According to ωB97M-V//ωB97X-D3(BJ), the gas-phase dissociative ionization e⁻ + ZrCp2Cl → ZrCp2⁺ + Cl + 2 e⁻ (remark: not checked against measurements) has a thermochemical threshold energy at 0 K of 10.47 eV. At the r2SCAN+rVV10 level, one H2 molecule in amorphous Al2SiO5 (at one cell's lowest site, centred 2.56 Å from the nearest atom of the undisturbed glass, closest contact H to O 2.24 Å, at rest) (remark: a learned potential made the glass) shows a Bader charge of the molecule of -0.01 e, a bond length in the molecule of 0.748 Å, a largest displacement of an atom of the glass of 0.07 Å and a strain energy of the glass of 0.02 eV. At the hybrid DFT (HSE06) level, an O substitutional on Te (O(Te)) in α-molybdenum ditelluride (each chemical potential set to the energy per atom of the pure element) (remark: not checked against measurements) shows a formation energy with Fermi level in mid gap of -1.18 eV, a most stable charge with Fermi level in mid gap of 0.00 e and a formation energy with Fermi level at valence band top (charge 0) of -1.18 eV. According to r2SCAN+rVV10, H solute at the Ru(0001)∥BLG coincidence-lattice interface (substituting on the most compressed Ru site, one solute atom per 0.82 nm², matched at 13:16 surface cells, rotated by 13.9°, graphene strained by -1% and -1%) (remark: not checked against measurements; an idealized interface, with no sites tried inside the graphene; the solute relaxes over 1 Å off that site) has a segregation energy from an interstitial site in bulk Ru (negative if bound) of 0.76 eV. According to ωB97M-V//ωB97X-D3(BJ), gaseous TiF2Cl (name: chlorodifluorotitanium) (remark: not checked against measurements; a ground state's spin is unsure) has an adiabatic electron affinity of 1.45 eV and an anion vertical detachment energy of 1.91 eV. At the rev-vdW-DF2 level, an ordered monolayer of the phosphonic acid C12H24F3O3P (R-PO(OH)2 → RPO3H* + ½ H2, R = 12,12,12-trifluorododecyl) on Cu(111) (clean surface) (molecular coverage 3.04 nm⁻², 1 per periodic cell) (remark: this kind of calculation missed its lab check; such changes were mostly too negative) shows a change in work function on coating of -0.34 eV. According to PBEsol + Boltzmann transport with a constant mean free path, hexagonal HgPdLa (P-62m, no. 189) (r²SCAN geometry) (remark: the same calculation in r2SCAN missed its lab check) has an ordinary weak-field Hall coefficient at 295 K (negative if electron-like) (field along a) of -0.743 ×10⁻¹⁰ m³/C, an ordinary weak-field Hall coefficient at 295 K (negative if electron-like) (field along c) of -2.07 ×10⁻¹⁰ m³/C and an ordinary weak-field Hall coefficient at 295 K (negative if electron-like) (averaged over directions) of -1.19 ×10⁻¹⁰ m³/C. At the LC-ωPBE-D3(BJ)/SMD//B3LYP-D4 level, the aqueous-phase attack of the OH⁻ ion that cleaves the Si–N bond of Si(NHSiH3)(NH2)2-NHSiH3 (a cluster representing silicon nitride) (3 additional explicit water molecules, 1 M etchant, associative mechanism) (remark: this method missed its lab check; in ωB97M-V/SMD it lies below a neighboring minimum, so is no barrier from that side) shows a Gibbs energy of the third transition state relative to the separated reactants (Si-N breaks, 25 °C) of 57.9 kJ/mol. According to a collision-limit estimate on CCSD(T)//PBE0-D3(BJ) with Lindemann falloff, the gas-phase reaction Al(CH3)BrCl → Al(CH3)Br + Cl (remark: not checked against measurements) has a log10 of an upper bound on the rate constant in s⁻¹ (300 °C, in 100 Pa of N2) of -28.1. According to HSE06 on r2SCAN+rVV10 geometries, ZrO2 + 6.25 at.% Mn (cation basis), orthorhombic Pbca, antipolar, with 3.12% of O sites empty to balance the dopant charge (fully relaxed Zr30Mn2O62 supercell, one special quasi-random structure) (remark: not checked against measurements) has a calculated band gap (counting any defect levels) of 3.64 eV. According to ωB97M-V/C-PCM//B3LYP-D4 with no outer waters, the substitution step from [Si(OH)4] + C2H6O2 to [Si(C2H5O2)(OH)3] + H2O in water (ligand, in any protonation state: ethylene glycol) (remark: not checked against measurements, and ωB97M-V/SMD's mean absolute error on binding constants is 8.1 log units) has a log10 of the equilibrium constant at 25 °C of -1.4. According to rev-vdW-DF2, Sn_5 supported on non-terminated Si(100) with a p(2×2) buckled-dimer structure (best structure from the search, no reaction with the substrate) (remark: the same calculation in r2SCAN+rVV10 missed its lab check; may include a change of the surface itself; the flat form isn't level) has a binding energy per atom against isolated adatoms (positive if bound) of 0.53 eV and an energy to detach one atom as an isolated adatom of 1.05 eV. According to RPBE ΔSCF on r2SCAN+rVV10 geometries, a C atom (in CO; bonded to O, and to Co of the surface) of reacted COS (split into CO (on Co) and S (on Co and Si)) on bare CoSi2(111) slab whose topmost trilayer is Si–Co–Si (0.91 nm⁻² coverage) (remark: not checked against measurements; other products may be lower) has a core-level C 1s binding-energy shift (relative to C bonded to O and S in gaseous COS, after adding the adsorbate-free surface's work function) of -4.12 eV. At the r2SCAN+rVV10 level, tetragonal (P42/nmc) Hf0.5Zr0.5O2 (clamped to the polar phase's (111) plane at -1% biaxial strain, in its own lowest orientation, one quasi-random Hf16Zr16O64 cell) (remark: this method missed its lab check) shows an energy relative to the polar Pca21 film of 49.9 meV per formula unit. At the LAK on r2SCAN geometries level, a Ga atom (bonded to 5 O; 3.48 Å from the defect) at an O vacancy holding one H (charge +1; as H on metal; the missing O was bonded to 1 In and 2 Ga; nearest metals Ga at 1.9 Å, Ga at 2.0 Å, In at 2.3 Å, In at 3.3 Å and Ga at 3.5 Å) in non-crystalline In-Ga oxide of metal composition In:Ga = 1:2 (remark: such values missed their lab check; a learned potential made the glass; the sign means little, as η is near 1) shows a quadrupole coupling C_Q of ⁷¹Ga of -9.0 MHz. According to binary-encounter-Bethe (BEB) theory on Hartree-Fock orbitals with an ωB97M-V threshold, gaseous MeCpH (name: 1-methylcyclopentadiene) (remark: not checked against measurements) has an electron-impact ionization rate coefficient (Maxwellian electrons, kT = 2 eV) of 5.5e-16 m³/s, an electron-impact ionization rate coefficient (Maxwellian electrons, kT = 3 eV) of 3.5e-15 m³/s, an electron-impact ionization rate coefficient (Maxwellian electrons, kT = 5 eV) of 2e-14 m³/s and an electron-impact ionization rate coefficient (Maxwellian electrons, kT = 10 eV) of 9.7e-14 m³/s. At the r2SCAN+rVV10 level, atomic hydrogen on bare m-HfO2(001) (adsorbate density 0.95 nm^-2) (remark: the surface is metastable, as it has a lower form) shows a deformation energy of the surface of 1.37 eV, an interaction energy of the deformed adsorbate and surface of -2.97 eV, a nonlocal dispersion term of the adsorption energy of -0.06 eV, a zero-point energy change on adsorption of 0.30 eV and a highest harmonic wavenumber of the adsorbate of 3541 cm-1. According to ωB97M-V/SMD//B3LYP-D4, the aqueous cleavage of the Sn-O bond of Sn(OH)3-OSi(OH)3 (a cluster model of a silicate of Sn) by HF2⁻ (3 further explicit waters, etchant at 1 mol/L, a path on which the metal first binds the new group) (remark: this method missed its lab check; includes the metal's uptake of water; the metal may hold too few waters; forms with a further bridge, which can be much lower, were left out) has an electronic energy of the third intermediate relative to the separated reactants (with the bond whole and a new group other than water on the metal) of -165.2 kJ/mol, an electronic energy of the fourth transition state relative to the separated reactants (Sn-O breaks) of -136.3 kJ/mol and an electronic energy of the product complex relative to the separated reactants of -170.4 kJ/mol. At the PBE0-D3(BJ)//ωB97X-D3(BJ) level, the gas-phase dissociation Hmmp → CH3OCHC(CH3)2OH + H (parent molecule: 1-methoxy-2-methyl-2-propanol) (remark: not checked against measurements) shows a bond dissociation energy at 0 K of 3.90 eV. At the r2SCAN+rVV10 level, Ta(NMe2)5 adsorbed on a free sheet of graphene (molecular adsorbate, areal density 0.77 nm⁻²) shows a deformation energy of the surface of 0.00 eV, a deformation energy of the adsorbate of 0.02 eV, an interaction energy of the deformed adsorbate and surface of -0.73 eV and a nonlocal dispersion term of the adsorption energy of -0.55 eV. According to scalar-relativistic Hartree-Fock, the isolated neutral Y–Au diatomic system (most stable electronic state found, E = 0 for the dissociated atoms) (remark: not checked against measurements) has an interaction energy (1.4 Å apart) of 43.45 eV, an interaction energy (1.5 Å apart) of 28.57 eV, an interaction energy (1.6 Å apart) of 18.88 eV, an interaction energy (1.8 Å apart) of 8.220 eV, an interaction energy (2 Å apart) of 3.152 eV and an interaction energy (2.2 Å apart) of 0.554 eV. According to r2SCAN+rVV10//rev-vdW-DF2, SiHF3 adsorbed on Rh(111) (remark: the same calculation in rev-vdW-DF2 missed its lab check; some starts fell apart, so it may be short-lived; the slab's lower magnetic state isn't used) has an adsorption energy (negative if bound) of -0.34 eV and a formation energy (against HF(g), SiH4(g) and H2(g)) of -4.50 eV. At the r2SCAN + T-matrix and Boltzmann transport level, a Gd substitutional on Mg (Gd(Mg)) in magnesium oxide (charge state +1, free-carrier scattering neglected, defect concentration 1 × 10²⁰ cm⁻³) (remark: this method missed its lab check on dopants that give free carriers; the defect's scattering is probably a little low) shows a mean phonon-defect scattering rate from the force-constant change alone (2 THz) of 0.13 ns⁻¹, a mean phonon-defect scattering rate from the force-constant change alone (3 THz) of 0.82 ns⁻¹, a mean phonon-defect scattering rate from the force-constant change alone (4 THz) of 3.4 ns⁻¹, a mean phonon-defect scattering rate from the force-constant change alone (6 THz) of 26 ns⁻¹, a mean phonon-defect scattering rate from the force-constant change alone (8 THz) of 110 ns⁻¹ and a mean phonon-defect scattering rate from the force-constant change alone (12 THz) of 190 ns⁻¹. According to CCSD(T)-corrected RPA+rSE//r2SCAN+rVV10, H2O adsorbed on amorphous SiO2 functionalized with Si-CH3 groups at 4.1 per nm² (molecular adsorbate, areal density 0.69 nm⁻²) (remark: not checked against measurements; one small patch, and a learned potential made the glass) has an adsorption energy (negative if bound) of -0.36 eV.